According to HSE06 on r2SCAN geometries, a Zn atom (bonded to 4 O; 2.46 Å from the defect) at interstitial H (charge -1; as H on metal; nearest metals Zn at 1.6 Å, Zn at 1.8 Å, Zn at 1.8 Å, Zn at 2.5 Å and Zn at 3.3 Å) in indium zinc oxide (amorphous, 1 In per 3 Zn) (remark: such values missed their lab check; a learned potential made the glass; usually not the lowest form at this charge) has a ⁶⁷Zn quadrupole coupling C_Q (eQV_zz/h) of -12.5 MHz.
According to transition-state theory on r2SCAN+rVV10, the reaction O-H* + Si(OH)(OtBu)3 → O-Si(OH)(OtBu)2* + tBuOH (Si(OH)(OtBu)3 = tris(tert-butoxy)(hydroxy)silane) on a-SiO₂ with an OH site density of 4.1 sites/nm² (A = 1.45 nm², P = 10 Pa) (remark: this method missed its lab check on sticking probabilities; one patch of a glass that a learned potential made; the slab has a lower form; with estimated vibrations) has a lg(r_net / s⁻¹) per site, competing pathways excluded, T = 150 °C of -4.8, a lg(r_net / s⁻¹) per site, competing pathways excluded, T = 250 °C of -3.4, a lg(r_net / s⁻¹) per site, competing pathways excluded, T = 350 °C of -3.5 and a lg(r_net / s⁻¹) per site, competing pathways excluded, T = 450 °C of -3.7.
According to LAK on r2SCAN geometries, an O atom (bonded to 2 In and 1 Ga; 2.95 Å from the defect) at interstitial H (charge -1; as H on metal; nearest metals Ga at 1.7 Å, Zn at 1.7 Å, In at 3.0 Å, Ga at 3.0 Å and In at 3.2 Å) in amorphous In-Ga-Zn-O (In:Ga:Zn = 2:2:1) (remark: such values missed their lab check; a learned potential made the glass; usually not the lowest form at this charge; includes a lasting rearrangement of the glass) has a C_Q(¹⁷O) of 4.87 MHz.
According to r2SCAN+rVV10, a freestanding (001)-oriented tetragonal Hf₀.₅Zr₀.₅O₂ (P42/nmc) thin film with a thickness of 6 cation layers (indexed on a 3.6 × 3.6 × 5.2 Å cell, Hf and Zr in alternate planes, with 1 × (3 O replaced by 2 N) on each face per 26 Å² cell) (remark: not checked against measurements; the film left that phase as it relaxed, and what it became depends on the search; the k-mesh can miss a band edge) has a mean IE of the two faces of 6.97 eV, an E_vac − E_CBM averaged over both faces of 3.61 eV and a computed bandgap (counting any surface states) of 3.4 eV.
According to r2SCAN, orthorhombic Pca2_1 HfO₂:Si with Si on 6.25% of cation sites and the dopants put into adjacent cation planes in turn, the planes normal to the polar phase's c axis (mechanically free, Hf₃₀Si₂O₆₄ cell, homogeneous polarization reversal along the pathway through the tetragonal polymorph) (remark: the same calculation in r2SCAN+rVV10 missed its lab check; the tetragonal structure is distorted; real films switch at far lower fields) has an ideal coercive field from the steepest point of the switching energy profile, forward of 13.1 MV/cm and an ideal coercive field from the steepest point of the switching energy profile, backward of 12.4 MV/cm.
According to HSE06 at r2SCAN's lattice, Ge on Y's site next to N on O's site in cubic Y2O3 in Ia-3 (charge +4, C1 symmetry, local vibrational mode: the highest of 4 found about its light atoms) (remark: its lab check passed, but had no case like this) has a harmonic vibrational wavenumber of 987 1/cm.
According to r2SCAN on r2SCAN+rVV10 geometries, a Cl atom (in Cl3Si; bonded to Si) of reacted SiCl4 (split into Cl3Si (on Rh) and Cl (on Rh)) on uncovered (111) face of rhodium (surface concentration Γ = 1.01 nm⁻²) (remark: other products may be lower) has an initial-state Bader charge of Cl (no core hole) of -0.73 e, a Bader charge on Cl in the core-hole state, including the charge of the hole of -0.05 e and an adsorbate Bader electron gain in the core-hole state (overstates charge transfer) of 0.78.
According to RPBE on rescaled r2SCAN geometries, an isolated [21̄1̄0] nanowire with a diameter of 1.14 nm, made of tantalum nitride in P6̄m2, #187 (28 atoms/cell, cell formula Ta₁₄N₁₄) has a largest atomic moment, m_max of 0.44 μ_B, a minimum local magnetic moment (negative if antiparallel to the largest) of -0.36 μ_B and a Σμ_i over all atoms in the 28-atom cell of 0.13 μ_B.
At the RPBE//rev-vdW-DF2 level, AlCl₂F adsorbed on an aluminum-terminated γ-TiAl(110) slab (remark: the same calculation in rev-vdW-DF2 missed its lab check on binding energies) shows a free energy of adsorption with harmonic vibrational contributions at 200 °C and 10 Pa of -0.08 eV, a free energy of adsorption with harmonic vibrational contributions at 300 °C and 10 Pa of 0.18 eV and a free energy of adsorption with harmonic vibrational contributions at 400 °C and 10 Pa of 0.44 eV.
According to CCSD(T)//ωB97X-D3(BJ), gaseous Si(SH)3 (name: tris(sulfanyl)silicon) (remark: not checked against measurements) has a vertical ionization energy of 7.72 eV, an adiabatic IP of 6.66 eV, an electron affinity (vertical) of 1.47 eV, an EA_ad of 2.33 eV and a VDE of the anion of 3.16 eV.
According to harmonic transition-state theory on RPBE//rev-vdW-DF2, CH₃C(CH₂)NH₂* dissociation to CH₃C(CH₂)NH* + H* at the (111) surface of copper has a log10 of the forward rate constant in s⁻¹ at 200 °C of 0.5, a log10 of the forward rate constant in s⁻¹ at 300 °C of 2.7, a log10 of the forward rate constant in s⁻¹ at 400 °C of 4.2, a log10 of the backward rate constant in site⁻¹ s⁻¹ at 300 °C and unit coverages of 6.6 and a base-10 logarithm of the reactive sticking coefficient at 300 °C of -14.8.
At the LC-ωPBE-D3(BJ)/SMD//B3LYP-D4 level, aqueous-phase Si–Cl bond scission in SiH₃-Cl by water (aided by HF) (extra explicit waters: 3, etchant: 1 M, mechanism: associative) (remark: this method missed its lab check; no saddle was found, so a constrained structure stands in for it) shows a Gibbs free energy of the first transition state (Si-O bond formation) relative to the separated reactants at 25 °C of 27.5 kJ mol⁻¹.
At the RPBE level, the Σ3 ATGB with boundary planes (557̄) and (1̄1̄3) and tilt axis [11̄0] in cubic rock-salt TiN (remark: not checked against measurements) shows a W_sep of 2.38 J/m^2.
According to r2SCAN+rVV10, a Hf atom (bonded to 4 F, and to 3 O of the surface) of intact adsorbed HfF4 on Al₂O₃ (amorphous, 7.2 surface OH per nm²) (surface concentration Γ = 0.90 nm⁻²) (remark: one small patch, and a learned potential made the glass; the surface is metastable, as it has a lower form; a bond of the surface opens) has a Hf-F bond length (min) of 1.92 Å, a length of the longest hafnium–fluorine bond of 2.20 Å, a shortest Hf–O bond length to the surface of 2.30 Å, a length of the longest bond from hafnium to surface oxygen of 2.35 Å and a height relative to the topmost heavy atom of the surface before adsorption of 0.2 Å.
According to HSE06, hydrogen interstitial defect in amorphous In-Ga-Zn oxide of metal composition In:Ga:Zn = 1:3:2 (sample average, EF set to the CBM, μ = ½E(H₂)) (remark: a learned potential made the glass; the activation energy is too high, to judge by measurements) has a formation energy of the most stable site plus percolation barrier for migration, charge +1 of 0.66 eV.
According to r2SCAN+rVV10, anatase (TiO₂)_8 containing 1 substitutional Sn at Ti positions (pseudomorphic (101) layer, biaxial strain ε∥ = -2%, sp. gr. Cm) (remark: not checked against measurements) has an E(strained) − E(stress-free) of 25.0 meV per formula unit and an avg. in-plane stress (tensile +, compressive −) of -5.7 GPa.
According to r2SCAN, Au on Ni's site in amorphous Ni50Zr50 (mean over sites) (remark: not checked against measurements; a learned potential made the glass; only 2 sites gave a value) has a substitutional energy with respect to bulk gold and bulk nickel of -0.12 eV.
According to HSE06 on r2SCAN geometries, an O atom (bonded to 4 Zn; 3.68 Å from the defect) at interstitial H (charge -1; as H on metal; nearest metals Zn at 1.6 Å, In at 2.1 Å, Zn at 2.6 Å, Zn at 3.2 Å and Zn at 3.2 Å) in indium zinc oxide (amorphous, 1 In per 5 Zn) (remark: such values missed their lab check; a learned potential made the glass; usually not the lowest form at this charge) has a C_Q(¹⁷O) of -1.70 MHz.
According to r2SCAN ΔSCF on HSE06 geometries, an O atom (bonded to 1 Ga at 1.88 Å, 1 Zn at 1.91 Å, 1 Cu at 2.09 Å and 1 In at 2.27 Å; bonded to the added Cu; 3.4 Å into the amorphous InGaZnO4 from the interface) at Cu on Ga's site with added H (charge 0; spin moment 1 μB; 1.6 Å into the amorphous InGaZnO4 from the interface) in a stack of amorphous Al2O3 on amorphous InGaZnO4 (remark: atoms' shifts narrowly missed their lab check; one small model of the interface; the mean of any spin-split line) has a change in the same atom's O 1s binding energy on introducing the defect of -0.57 eV.
At the r2SCAN+rVV10 level, a 6-atom In cluster on monolayer WSe2 (unreacted with the surface) (remark: this method missed its lab check) shows an energy of the heaped or upright form less the flat-lying form of -0.12 eV.
According to HSE06, B on O's site in wurtzite BeO in P63mc (remark: this charge state isn't settled) has a r_min(B–O), charge state q = +5 of 1.44 Å, a B off-site displacement, q = +5 of 2.58 Å, a r_min(B–O), charge state q = +3 of 1.45 Å, a B off-site displacement, q = +3 of 1.05 Å, a r_min(B–O), charge state q = +2 of 1.41 Å and a B off-site displacement, q = +2 of 0.72 Å.
At the LAK on r2SCAN geometries level, an O atom (bonded to 1 In, 2 Ga and 1 Zn; to 2 Ga and 1 Zn without the defect; 2.57 Å from the defect) at an O vacancy holding two H (charge 0; as two H on metals; the missing O was bonded to 1 Ga and 3 Zn; nearest metals Zn at 1.7 Å, Zn at 1.9 Å, Zn at 1.9 Å, Ga at 2.4 Å and In at 3.5 Å) in amorphous In-Ga-Zn oxide (In:Ga:Zn = 1:2:1) (remark: such values missed their lab check; a learned potential made the glass; includes a lasting rearrangement of the glass) shows a C_Q(¹⁷O) of -3.04 MHz.
At the optB88-vdW//rev-vdW-DF2 level, surface-bound Ta(CH₃)₃Cl₂ on aluminum-terminated Al₃Ta(110) (remark: the same calculation in rev-vdW-DF2 missed its lab check; an adsorbed state has a lower form, perhaps behind a barrier) shows an adsorption energy, with more negative values meaning stronger binding of -0.66 eV and a reaction energy to form it from solid tantalum and gaseous CH₄, HCl and H₂ of -0.05 eV.
At the ωB97X-D3(BJ) level, gaseous Co(MeCp)2⁻ (triplet, anion of: bis(methylcyclopentadienyl)cobalt) shows a center-to-ligand d_min(Co–C) of 2.224 Å, a longest Co(center)–C(ligand) distance of 2.285 Å and a MeCp-Co-MeCp angle of 177 degrees.
At the r2SCAN level, a Ga atom (neighbours O at 1.79, 1.80 and 1.84 Å; nearest metal Zn at 2.85 Å; 1.9 Å from the defect) at an O vacancy (charge +1; the missing O was bonded to 2 In and 1 Ga; nearest metals In at 1.6 Å, Ga at 1.9 Å, Zn at 2.5 Å, In at 2.8 Å and Ga at 3.0 Å) in reduced-density amorphous InGaZnO₄ (ρ = 4.75 g cm⁻³) (remark: a learned potential made the glass; this form is never the stable one in HSE06) shows a s-channel spin population in the atom's projector augmented-wave sphere of 0.021 electrons, a p-electron spin moment of the atom within its PAW sphere of 0.054 electrons and an on-site d spin population (PAW sphere) of 0.016 electrons.
At the ωB97M-V/SMD//B3LYP-D4 level, the Ge–F bond-breaking reaction of Ge(OH)₃-F with water in the aqueous phase (in neat water with 3 additional explicit waters, associative route) (remark: this method missed its lab check) shows a relative Gibbs energy of the pre-reactive complex (25 °C, separated reactants as zero) of 11.7 kJ mol⁻¹, a Gibbs free energy of the first transition state (Ge-O bond formation) relative to the separated reactants at 25 °C of 18.3 kJ mol⁻¹, a Gibbs free energy at 25 °C of adduct intermediate Int1 referenced to the infinitely separated reactants of 1.0 kJ mol⁻¹, a Gibbs energy ΔG of the 2nd intermediate (addition complex) relative to the infinitely separated reactants at 25 °C of 18.5 kJ mol⁻¹, a Gibbs free energy of TS3 (Ge-F bond cleavage) relative to the separated reactants at 25 °C of 40.3 kJ mol⁻¹ and a free energy of the product complex with respect to the isolated reactants at 25 °C of 21.1 kJ mol⁻¹.
According to PBEsol on HSE06 geometries, interstitial Hf in diamond cubic Si in Fd-3m (charge 0, spin 1, about C3v symmetry) (remark: the ground state is unsure; sensitive to the k-mesh) has a spin population summed over all Hf atoms of 0.31 electrons and a spin population summed over all Si atoms of 1.69 electrons.
At the PBE0-D3(BJ) level, gaseous ZnMe(NMe2) shows a permanent dipole moment of 0.43 D, an orbital energy of the HOMO of -5.56 eV, a computed HOMO-LUMO separation of 5.18 eV, a zero-point correction of 305.9 kJ mol⁻¹, a standard molar entropy S°_m(298 K) of 372 J/(mol K) and a harmonic wavenumber of the strongest infrared band of 2948 1/cm.
According to rev-vdW-DF2, a bilayer of α-In2Se3-type Ga2Se3 (fourfold side down) sliding from AbBcA BcCaB to AbBcA CaAbC stacking (registry given bottom first, anions in caps) (remark: not checked against measurements) has an in-plane lattice parameter a constrained to the monolayer value of 3.808 Å.
At the PBE0-D3(BJ)//ωB97X-D3(BJ) level, the gas-phase dissociative ionization e⁻ + CuCp(N2) → CuCp⁺ + N2 + 2 e⁻ (remark: not checked against measurements) shows a thermochemical threshold at 0 K of 8.61 eV.
At the r2SCAN+rVV10 level, a freestanding HfO₂ membrane with (100) faces and 6 cation layers, derived from the monoclinic P21/c polymorph (with 1 × (3 O → 2 N) substitution on each surface per 27 Å² cell) (remark: not checked against measurements) shows a separation of cation layers 1 and 2 (layer 1 at the face with the higher vacuum level) of 2.031 Å, a separation of cation layers 2 and 3 (layer 1 at the face with the higher vacuum level) of 2.764 Å, a separation of cation layers 3 and 4 (layer 1 at the face with the higher vacuum level) of 2.234 Å, a separation of cation layers 4 and 5 (layer 1 at the face with the higher vacuum level) of 2.787 Å and a separation of cation layers 5 and 6 (layer 1 at the face with the higher vacuum level) of 2.048 Å.
According to ωB97M-V//ωB97X-D3(BJ), dissociative electron capture by gaseous Sn(SiH₃)₂ to form the Sn(SiH₃)⁻ anion and neutral SiH₃ (remark: not checked against measurements) has a thermochemical threshold at 0 K of 0.73 eV.